| crystal | symmetry | case | method | remark | result |
|---|---|---|---|---|---|
| Mn13CoIr2 | P4/mmm | - | r2SCAN | doubtful: it relaxed to a cell whose proportions differ from the given one's by over 8% | N(E) within ~0.4 eV of E$_F$ 0.711 states/eV per atom; spin polarization near E$_F$ -37.99 %; elastic constant C$_{11}$ 226.9 GPa; elastic constant C$_{12}$ -20.67 GPa; elastic constant C$_{13}$ 67.40 GPa; elastic constant C$_{33}$ 142.6 GPa |
| monoclinic Zn$_4$Pd$_6$SnPb | C2/m | using the Mg$_4$Pd$_6$SnPb cell parameters | r2SCAN | - | N(E) within ~0.4 eV of E$_F$ 0.389 states/eV per atom |